Calculated properties

Zn3Mo on amorphous SiO2 was studied in r²SCAN with HSE06 band edges (remark: a learned potential made the glass; doubtful), where its hole barrier equals 5.306 eV.
Within r²SCAN+rVV10, Pt (001)/C (111) (diamond type) is found to have a spacing of 1.89 Å.
Within r²SCAN+rVV10 with HSE06 band edges, an YOF (0001) [R-3m]/YNbO$_4$ (22-1) [C2/c] stack is found to have a valence offset (film less substrate) of 0.23 eV and a conduction offset (film less substrate) of 1.70 eV.
Within r2SCAN meta-GGA, α-Ga$_2$O$_3$ (11-20) contacted by ZrSi is found to have an interface energy of -3.15 J/m².
Within r²SCAN+rVV10, Pt(001) on Ta2O5(100) (B-type pentoxide structure) is found to have a spacing of 1.94 Å.
c-BN (110) contacted by Al was studied in r2SCAN meta-GGA, where its interface energy equals 2.62 J/m².
Within r²SCAN+rVV10, Ca$_2$V$_2$O$_7$ (101) [P-1] with a Fe (110) [Im-3m] overlayer is found to have a shortest distance across of 1.93 Å and an interface dipole of 1.42 eV.
Sr-doped hcp-Co at 800 K was studied in r2SCAN meta-GGA, where its free energy of segregation to grain boundaries equals -1.826 eV, its segregation energy at the deepest site equals -1.623 eV and its volume added per dissolved atom equals 17.332 Å³.
AgScO$_2$ (0001) [R-3m] with a Sn (110) [I4$_1$/amd] overlayer was studied in r²SCAN+rVV10 (remark: this method failed a lab check: work of separation), where its work of separation equals 1.89 J/m².
KTa0.25Nb0.75O3/LaScO3 on KTa0.25Nb0.75O3(001) was studied in a dielectric-dependent hybrid + SOC, where its hole barrier from the first layer into the second equals 0.071 eV, its calculated first layer's gap equals 3.019 eV and its calculated second layer's gap equals 6.198 eV.
a film of Ba$_3$Ni on a-HfSiO$_4$ was studied in r2SCAN meta-GGA (remark: a learned potential made the glass), where its work function of the parted electrode equals 2.286 eV.
Within r²SCAN+rVV10 with HSE06 band edges, P-3m1 SrMg2As2(0001) on Fm-3m BaO(100) is found to have a valence offset (film less substrate) of 2.07 eV and a conduction offset (film less substrate) of 0.70 eV.
Within r²SCAN with HSE06 band edges, Tb on Ga2AsP(001) (remark: this method failed a lab check: a barrier's change between two contacts on one III–V crystal; this method failed a lab check: a barrier's change between two nitrides or other such compounds on Si or Ge; 4f levels left out) is found to have an electron barrier of 0.56 eV and a hole barrier of 1.24 eV.
a ZnTiO$_3$ (0001) [R-3]/ThS$_2$ (001) [Pnma] stack was studied in r²SCAN+rVV10 with HSE06 band edges, where its valence offset (film less substrate) equals -2.70 eV and its conduction offset (film less substrate) equals 0.41 eV.
an YOF (0001) [R-3m]/P (010) [Cmce] stack was studied in r²SCAN+rVV10 with HSE06 band edges, where its valence offset (film less substrate) equals -2.92 eV and its conduction offset (film less substrate) equals 3.35 eV.
Within r²SCAN+rVV10, GdScO$_3$ (110) [Pnma] with a Zr$_2$InN (0001) [P6$_3$/mmc] overlayer (remark: this method failed a lab check: work of separation) is found to have a work of separation of 2.51 J/m².